Calculations on BiCl6LiRb2 (space group Fm-3m) with r2SCAN+rVV10 yield a Rb 4p electron count per atom (filled states) of 6.0, a band center ε_4p − E_VBM of occupied Rb states of -9.30 eV, a Bi 6s electron count per atom (filled states) of 2.0, a band center ε_6s − E_VBM of occupied Bi states of -8.76 eV, a Bi 6p electron count per atom (filled states) of 1.8 and a Cl 3p electron count per atom (filled states) of 5.6.